Computed values

1. 4H-SiC (space group P63mc), interstitial Ni, in its lowest form at each charge: hybrid DFT (HSE06) (remark: not checked against measurements) change in defect formation energy at -1.5% volumetric strain under hydrostatic deformation, charge state 0 185 meV, change in defect formation energy at +1.5% volumetric strain under hydrostatic deformation, charge state 0 -176 meV, formation enthalpy change of the defect in charge state 0 with -2% equibiaxial strain in the (001) plane 444 meV, formation enthalpy change of the defect in charge state 0 with +2% equibiaxial strain in the (001) plane -421 meV, change in defect formation energy at -1% strain under uniaxial stress along [100] for charge state 0, most favorable orientation 85 meV, change in defect formation energy at +1% strain under uniaxial stress along [100] for charge state 0, most favorable orientation -86 meV
2. C (space group Fd-3m), N on C's site, in its lowest form at each charge: hybrid DFT (HSE06) change in defect formation energy at -1.5% volumetric strain under hydrostatic deformation, charge state 0 66 meV, change in defect formation energy at +1.5% volumetric strain under hydrostatic deformation, charge state 0 -66 meV, formation energy shift for q = 0 under -2% in-plane biaxial strain on (001), energetically preferred orientation 137 meV, formation energy shift for q = 0 under +2% in-plane biaxial strain on (001), energetically preferred orientation -174 meV, change in defect formation energy at -1% strain under uniaxial stress along [110] for charge state 0, most favorable orientation -42 meV, change in defect formation energy at +1% strain under uniaxial stress along [110] for charge state 0, most favorable orientation -123 meV
3. ferroelectric orthorhombic hafnium(IV) oxide, Mg–H defect pair (Mg_{Hf}–H_{i}), energetically preferred configuration in each charge state: hybrid DFT (HSE06) (remark: not checked against measurements) E_f(strained) − E_f(unstrained) for q = -1 at EF = E_VBM, hydrostatic ΔV/V0 = -1.5% 40 meV, E_f(strained) − E_f(unstrained) for q = -1 at EF = E_VBM, hydrostatic ΔV/V0 = +1.5% -46 meV, change in defect formation energy at -2% biaxial strain in the (001) plane for charge state -1, with the Fermi level at the VBM -35 meV, change in defect formation energy at +2% biaxial strain in the (001) plane for charge state -1, with the Fermi level at the VBM -51 meV, ΔE^f (q = -1, EF = Ev, σ ∥ [100], ε = -1%) -15 meV, ΔE^f (q = -1, EF = Ev, σ ∥ [100], ε = +1%) 9 meV
4. m-zirconium(IV) oxide, interstitial N atom (N_{i}), energetically preferred configuration in each charge state: hybrid DFT (HSE06) (remark: not checked against measurements) E_f(strained) − E_f(unstrained) for q = +1 at EF = E_VBM, hydrostatic ΔV/V0 = -1.5% 45 meV, E_f(strained) − E_f(unstrained) for q = +1 at EF = E_VBM, hydrostatic ΔV/V0 = +1.5% -51 meV, change in defect formation energy at -2% biaxial strain in the (001) plane for charge state +1, with the Fermi level at the VBM 172 meV, change in defect formation energy at +2% biaxial strain in the (001) plane for charge state +1, with the Fermi level at the VBM -142 meV, ΔE^f (q = +1, EF = Ev, σ ∥ [100], ε = -1%) -11 meV, ΔE^f (q = +1, EF = Ev, σ ∥ [100], ε = +1%) 11 meV